First-principles data

Within ωB97M-V/SMD//B3LYP-D4, Si-N bond breaking by 2 HF (aqueous, Si3N4 cluster model Si(NH2)2(OH)-NH2) (3 further explicit waters, etchant at 1 mol/L, its parts already together, associative path) (remark: this method missed its lab check) is found to have a ΔG(separated reactants → reactant complex) at 25 °C of -12.6 kJ/mol, a Gibbs free energy of the first transition state (Si-F bond formation) relative to the separated reactants at 25 °C of -0.6 kJ/mol, a ΔG(INT1, adduct) at 25 °C relative to separated reactants of -53.9 kJ/mol, a ΔG(separated reactants → TS2) at 25 °C (H transfer) of -47.6 kJ/mol, a ΔG(IM2) relative to isolated reactants (adduct, T = 25 °C) of -98.5 kJ/mol and a Gibbs free energy of TS3 (Si-N bond cleavage) relative to the separated reactants at 25 °C of -50.9 kJ/mol.
the aqueous oxidation of the Si-H bond of Si-H on the dimer of a nine-atom cage cut from Si(100) and capped with H (a cluster model of silicon) by H2O2 with F⁻ (3 further explicit waters, etchant at 1 mol/L, its parts already together, multistep oxidation) was studied in ωB97M-V/C-PCM//B3LYP-D4 (remark: this method missed its lab check), where its ΔG(separated reactants → reactant complex) at 25 °C equals 24.8 kJ/mol, its ΔG(separated reactants → TS1) for Si-O formation with 2 H transfers at 25 °C equals 77.1 kJ/mol, its free energy of the adduct intermediate relative to the isolated reactants at 25 °C equals 68.0 kJ/mol, its free energy of the second transition state (H–O bond forming, Si–H and O–O bonds breaking, hydrogen transfer) with respect to the isolated reactants at 25 °C equals 126.6 kJ/mol and its Gibbs free energy of the product complex relative to the separated reactants at 25 °C equals -380.0 kJ/mol.
Within r2SCAN-D4/SMD//B3LYP-D4, the oxidation of the Ge–Sn bond in the GeSn cluster model GeF3-SnH3 by HO2⁻ in water (3 further explicit waters, etchant at 1 mol/L, multistep oxidation) (remark: this method missed its lab check) is found to have a ΔG(separated reactants → reactant complex) at 25 °C of 57.9 kJ/mol, a ΔG(INT1, adduct) at 25 °C relative to separated reactants of 14.3 kJ/mol, a ΔG(IM2) relative to isolated reactants (adduct, T = 25 °C) of -30.7 kJ/mol, a Gibbs free energy of TS3 (Ge-O bond cleavage) relative to the separated reactants at 25 °C of -26.0 kJ/mol, a free energy of adduct intermediate IM3 with respect to the isolated reactants at 25 °C of -41.5 kJ/mol and a Gibbs energy of the fourth transition state relative to the separated reactants (Sn-O forms, Ge-Sn breaks and Ge-O breaks, 25 °C) of -0.5 kJ/mol.
Within PBE0-D3(BJ)/SMD//B3LYP-D4, Si–N bond cleavage in Si(CH3)2(NH2)-NHSiH3 (a cluster model of SiCN) by H3PO4 together with H3O⁺ in aqueous solution (3 further explicit waters, etchant at 1 mol/L, its parts already together, associative path) (remark: this method missed its lab check) is found to have a ΔG(separated reactants → reactant complex) at 25 °C of -42.9 kJ/mol, a ΔG(INT1, adduct) at 25 °C relative to separated reactants of -33.2 kJ/mol, a ΔG(separated reactants → TS2) at 25 °C (H transfer) of -28.5 kJ/mol, a ΔG(IM2) relative to isolated reactants (adduct, T = 25 °C) of -60.0 kJ/mol, a Gibbs free energy of TS3 (Si-N bond cleavage) relative to the separated reactants at 25 °C of -50.3 kJ/mol and a Gibbs free energy of the product complex relative to the separated reactants at 25 °C of -86.7 kJ/mol.
Within ωB97M-V/SMD//B3LYP-D4, Ge–Ge bond oxidation in GeH2(OH)-GeH3 (a germanium cluster model) by H2SO5 in aqueous solution (3 further explicit waters, etchant at 1 mol/L, its parts already together, multistep oxidation) (remark: this method missed its lab check) is found to have a ΔG(separated reactants → reactant complex) at 25 °C of 1.1 kJ/mol, a Gibbs free energy of the first transition state (Ge-O bond formation) relative to the separated reactants at 25 °C of 21.6 kJ/mol, a ΔG(INT1, adduct) at 25 °C relative to separated reactants of 16.2 kJ/mol, a ΔG(separated reactants → TS2) at 25 °C (H transfer) of 19.8 kJ/mol, a ΔG(IM2) relative to isolated reactants (adduct, T = 25 °C) of 10.3 kJ/mol and a Gibbs free energy of the product complex relative to the separated reactants at 25 °C of -382.2 kJ/mol.
the aqueous oxidation of the Si-H bond of SiF3-H by H2O2 with F⁻ (3 further explicit waters, etchant at 1 mol/L, its parts already together, multistep oxidation) was studied in LC-ωPBE-D3(BJ)/SMD//B3LYP-D4 (remark: this method missed its lab check), where its ΔG(separated reactants → reactant complex) at 25 °C equals 21.3 kJ/mol, its ΔG(INT1, adduct) at 25 °C relative to separated reactants equals 3.5 kJ/mol, its ΔG‡ of TS2 (Si–O bond making with H transfer, 25 °C) measured from the separated reactants equals 26.1 kJ/mol, its ΔG(IM2) relative to isolated reactants (adduct, T = 25 °C) equals 1.4 kJ/mol, its Gibbs free energy of TS3 (Si-O bond cleavage) relative to the separated reactants at 25 °C equals 10.7 kJ/mol and its free energy of adduct intermediate IM3 with respect to the isolated reactants at 25 °C equals -2.9 kJ/mol.
Within PBE0-D3(BJ)/SMD//B3LYP-D4, the wet-chemical oxidation of the germanium–silicon bond in GeH2F–SiH3 (SiGe cluster model) by aqueous peracetic acid (3 further explicit waters, etchant at 1 mol/L, multistep oxidation) (remark: this method missed its lab check) is found to have a ΔG(separated reactants → reactant complex) at 25 °C of 24.2 kJ/mol, a Gibbs free energy of the first transition state (Si-O bond formation) relative to the separated reactants at 25 °C of 83.9 kJ/mol, a ΔG of the pre-cleavage intermediate measured from the separated reactants at 25 °C of 69.9 kJ/mol, a Gibbs energy of the second transition state relative to the separated reactants (Ge-O forms, Ge-Si breaks, O-O breaks and H transfer, 25 °C) of 78.0 kJ/mol and a Gibbs free energy of the product complex relative to the separated reactants at 25 °C of -408.3 kJ/mol.
Within PBE0-D3(BJ)/SMD//B3LYP-D4, the aqueous cleavage of the Ge-O bond of GeH(SiH3)2-OH (a cluster model of SiGe) by HCl (3 further explicit waters, etchant at 1 mol/L, its parts already together, associative path) (remark: this method missed its lab check) is found to have a ΔG(separated reactants → reactant complex) at 25 °C of 7.0 kJ/mol, a ΔG(separated reactants → TS1) for Ge-Cl formation with 2 H transfers at 25 °C of 18.1 kJ/mol, a free energy of the adduct intermediate relative to the isolated reactants at 25 °C of -9.0 kJ/mol and a Gibbs free energy of the product complex relative to the separated reactants at 25 °C of -10.5 kJ/mol.
Within ωB97M-V/SMD//B3LYP-D4, the SiH(NH2)2-H cluster modelling H-rich nitride or polysilazane, with its Si-H bond oxidized by H2O2 in aqueous solution (3 further explicit waters, etchant at 1 mol/L, multistep oxidation) (remark: this method missed its lab check) is found to have a ΔG(separated reactants → reactant complex) at 25 °C of 21.1 kJ/mol, a ΔG(separated reactants → TS1) for Si-O formation with 2 H transfers at 25 °C of 66.7 kJ/mol, a ΔG(INT1, adduct) at 25 °C relative to separated reactants of 51.8 kJ/mol, a ΔG(IM2) relative to isolated reactants (adduct, T = 25 °C) of -8.1 kJ/mol, a TS3 free energy relative to the reactants at infinite separation (Si-O bond-forming step with H transfer, T = 25 °C) of 44.0 kJ/mol and a free energy of adduct intermediate IM3 with respect to the isolated reactants at 25 °C of 20.7 kJ/mol.
Within PBE0-D3(BJ)/SMD//B3LYP-D4, the aqueous cleavage of the Si-Sb bond of SiF3-SbH2 (a cluster model of antimony-doped silicon) by water (3 further explicit waters, in pure water, associative path) (remark: this method missed its lab check) is found to have a ΔG(separated reactants → reactant complex) at 25 °C of 29.9 kJ/mol, a relative Gibbs energy of TS1 (Si-O bond forming and H transfer, 25 °C, separated reactants taken as zero) of 62.2 kJ/mol, a ΔG(INT1, adduct) at 25 °C relative to separated reactants of 14.0 kJ/mol, a Gibbs free energy of TS2 (Si–Sb bond cleavage) relative to the separated reactants at 25 °C of 51.4 kJ/mol, a Gibbs free energy of the second intermediate (bond cleaved, new group on the central atom) relative to the separated reactants at 25 °C of 41.4 kJ/mol and a Gibbs free energy change at 25 °C from the separated reactants to the third transition state (3 H transfers) of 43.1 kJ/mol.
the hydrolysis of the Si–F bond in Si(SiH3)3–F (a cluster model of halogen-etched silicon) in aqueous solution (no further explicit waters, etchant at 1 mol/L, direct path with no adduct) was studied in DLPNO-CCSD(T)/CBS//B3LYP-D4 plus ωB97M-V/SMD solvation (remark: this method missed its lab check), where its ΔG(separated reactants → reactant complex) at 25 °C equals 17.5 kJ/mol, its ΔG‡ relative to separated reactants (Si-O forming, Si-F breaking, H transfer, 25 °C) equals 140.7 kJ/mol and its Gibbs free energy of the product complex relative to the separated reactants at 25 °C equals 37.3 kJ/mol.
Within LC-ωPBE-D3(BJ)/SMD//B3LYP-D4, the H3O⁺-assisted aqueous hydrolysis of the Ti-O bond in the Ti silicate cluster TiF3-OSi(OH)3 (3 further explicit waters, etchant at 1 mol/L, hydrolysis) (remark: this method missed its lab check; includes the metal's uptake of water; the metal may hold too few waters; forms with a further bridge, which can be much lower, were left out) is found to have a ΔG(separated reactants → reactant complex) at 25 °C of -1.8 kJ/mol, a ΔG(separated reactants → TS) at 25 °C for Ti–O rupture of 48.3 kJ/mol and a Gibbs free energy of the product complex relative to the separated reactants at 25 °C of -0.9 kJ/mol.
Within LC-ωPBE-D3(BJ)/SMD//B3LYP-D4, the aqueous oxidation of the Si-Si bond of SiH(OH)-SiH2 in the ring SiH(OH)(SiH2)5 (a cluster model of amorphous silicon) by HO2⁻ (3 further explicit waters, etchant at 1 mol/L, multistep oxidation) (remark: this method missed its lab check) is found to have a ΔG(separated reactants → reactant complex) at 25 °C of -9.2 kJ/mol, a Gibbs free energy of the first transition state (Si-O bond formation) relative to the separated reactants at 25 °C of 25.5 kJ/mol, a free energy of the adduct intermediate relative to the isolated reactants at 25 °C of 14.4 kJ/mol, a second transition-state free energy at 25 °C for silicon–oxygen bond formation with hydrogen transfer and cleavage of the Si–Si and O–O bonds, referenced to infinitely separated reactants of 44.8 kJ/mol and a Gibbs free energy of the product complex relative to the separated reactants at 25 °C of -517.1 kJ/mol.
Within PBE0-D3(BJ)/SMD//B3LYP-D4, the aqueous cleavage of the Si-P bond of SiH2(OH)-PH2 (a cluster model of phosphorus-doped silicon) by F⁻ with NH4⁺ (3 further explicit waters, etchant at 1 mol/L, its parts already together, associative path) (remark: this method missed its lab check) is found to have a ΔG(separated reactants → reactant complex) at 25 °C of 13.7 kJ/mol, a Gibbs free energy of the first transition state (Si-F bond formation) relative to the separated reactants at 25 °C of 40.7 kJ/mol, a ΔG(INT1, adduct) at 25 °C relative to separated reactants of 29.4 kJ/mol, a Gibbs free energy of TS2 (Si–P bond cleavage) relative to the separated reactants at 25 °C of 45.3 kJ/mol, a Gibbs free energy of the second intermediate (bond cleaved, new group on the central atom) relative to the separated reactants at 25 °C of 26.8 kJ/mol and a Gibbs free energy of the product complex relative to the separated reactants at 25 °C of -38.0 kJ/mol.
Within r2SCAN-D4/SMD//B3LYP-D4, scission of the silicon–oxygen bond of Si(OH)3-OB(OH)2, a cluster model of borosilicate glass, by HF plus H3PO4 in water (3 further explicit waters, etchant at 1 mol/L, its parts already together, associative path) (remark: this method missed its lab check) is found to have a ΔG(separated reactants → reactant complex) at 25 °C of 10.4 kJ/mol, a ΔG(separated reactants → TS1) for Si-F formation with 2 H transfers at 25 °C of 53.7 kJ/mol, a ΔG(INT1, adduct) at 25 °C relative to separated reactants of 13.2 kJ/mol, a ΔG(separated reactants → TS2) at 25 °C (H transfer) of 19.4 kJ/mol, a ΔG(IM2) relative to isolated reactants (adduct, T = 25 °C) of 5.9 kJ/mol and a free energy of adduct intermediate IM3 with respect to the isolated reactants at 25 °C of 12.3 kJ/mol.
Within LC-ωPBE-D3(BJ)/SMD//B3LYP-D4, the aqueous cleavage of the Zr-O bond of Zr(OH)3-OZr(OH)3 (a cluster model of ZrO2) by water (no further explicit waters, etchant at 1 mol/L, hydrolysis) (remark: this method missed its lab check; includes the metal's uptake of water; the metal may hold too few waters; forms with a further bridge, which can be much lower, were left out) is found to have a ΔG(separated reactants → reactant complex) at 25 °C of -13.7 kJ/mol, a ΔG(separated reactants → TS) at 25 °C for Zr–O rupture of 40.7 kJ/mol and a Gibbs free energy of the product complex relative to the separated reactants at 25 °C of 32.4 kJ/mol.